Computed values

HISS predicts that interstitial H atom in the vicinity of the a-Al2O3/a-SiO2 interface (distance to interface 2 = 1.5 Å, in a-SiO2, CN(O) = 1 at q = +1, CN(Al) = 1 at q = -1, EF - E_VBM(a-Al2O3) = 0, μ referenced to H2 molecules) (remark: one site in one model; its depth differs with its charge; not checked against measurements) has a defect formation energy in charge state -1 of 4.99 eV.
DFT (LDA) gives wurtzite GaN with Mg on 6.25% of the cation sites and Mo on 2.08% of the cation sites (stress-free, one quasi-random Ga44Mg3MoN48 cell, single domain) (remark: not checked against measurements) an e33 of 0.91 C/m², an e31 of -0.48 C/m², an e15 of -0.31 C/m² and an e31,f of -0.73 C/m².
PBE0-D3(BJ)//ωB97X-D3(BJ) predicts that the reactant complex of the gas-phase oxygen transfer Ru(tmm)(CO)2 + N2O → RuO(tmm)(CO)2 + N2 (singlet; tmm: trimethylenemethane) (remark: not checked against measurements) has an enthalpy at 298 K with respect to the infinitely separated reactants of -75.6 kJ mol⁻¹.
LAK on r2SCAN geometries gives a Ga atom (bonded to 4 O at 1.78 to 1.89 Å) in low-density amorphous InGaZnO4 (4.75 g/cm³) (sample 6, generated by quenching, no defect introduced) (remark: such values missed their lab check; a learned potential made the glass) a nuclear quadrupole coupling constant C_Q of ⁷¹Ga of -18.6 MHz.
ωB97M-V//ωB97X-D3(BJ) gives gaseous ScI2 (name: scandium diiodide) a change in cation energy upon geometry optimization from the neutral structure of -0.38 eV.
DFT (r2SCAN) predicts that Mo (Im-3m) (in shear on (110) along [1-11], other stresses relaxed) (remark: not checked against measurements) has a critical engineering shear strain at the stress peak of 18.8 %.
rev-vdW-DF2 predicts that RuCl4 on CsCl-type RuSi(110) terminated by both Ru and Si has a shortest Ru–Si bond length between adsorbate and surface of 2.29 Å, a shortest bond from adsorbate Ru to surface Ru of 2.99 Å, a shortest Cl–Ru bond length between adsorbate and surface of 2.44 Å and a largest Ru-Cl bond length inside the adsorbate of 2.39 Å.
ωB97X-D3(BJ) gives gaseous RuCl2(NH2) (name: amidodichlororuthenium) a central atom–ligand distance d(Ru–Cl) of 2.210 Å, a d(Ru–N) of 1.799 Å, an angle between two Ru–Cl bonds of 126 degrees and a Cl-Ru-N bond angle of 117 degrees.
LAK on r2SCAN geometries predicts that the 108 O atoms in Ga2O3 (amorphous) (sample 1, generated by quenching, no defect introduced) (remark: such values missed their lab check; a learned potential made the glass) has an average absolute nuclear quadrupole coupling constant C_Q of ¹⁷O across all sites of 4.79 MHz, a ¹⁷O QCC C_Q (mean magnitude over the 98 oxygen atoms coordinated to 3 metal centers) of 4.92 MHz and a ¹⁷O QCC C_Q (mean magnitude over the 9 oxygen atoms coordinated to 4 metal centers) of 3.09 MHz.
RPBE gives a titanium substitutional (Ti(Co)) in Co (cobalt) (No. 225) a solute local moment of -0.7 μ_B and a change in total magnetic moment due to the defect of -4.3 μ_B.
r2SCAN on r2SCAN+rVV10 geometries predicts that a surface O atom (bonded to 2 Hf, and to Hf of the adsorbate; 0.2 Å below the adsorbate-free surface's top heavy atom) beside the adsorbed product of the step O-H* + HfCl4 → O-HfCl3* + HCl on OH-terminated m-HfO2(001) (7.6 bridging OH nm⁻²) (adsorbed at a surface density of 0.95 × 10¹⁴ per cm²) (remark: the product may have lower forms) has a ground-state Bader charge of O of -1.29 e and a final-state Bader charge of O, including the core-hole charge of -0.79 e.
r2SCAN on HSE06 geometries predicts that interstitial Ta in diamond cubic Si (Fd-3m) (charge +1, spin 1, about C3v symmetry, nucleus: Si with 4 Si at 2.33 to 2.44 Å and 1 Ta at 2.49 Å, 2.49 Å from the atom with the most spin, mean of 3 alike) (remark: the ground state is unsure; sensitive to the k-mesh; the isotropic part lacks core polarization) has a Fermi-contact hyperfine coupling a for silicon-29 of 9.16 MHz and an A_dip(²⁹Si) (A∥ = A_iso + 2A_dip) of 0.93 MHz.